First-principles data

crystal  space group  functional  shear modulus of elasticity [GPa]  tensile modulus [GPa]
chalcopyrite GaAlAs2  I-42d  r2SCAN+rVV10  46  115